DFT results

Within r²SCAN, the (10-12) surface of LiPd2Be15 (space group P3m1) is found to have a surface formation energy of 2.22 J m-2.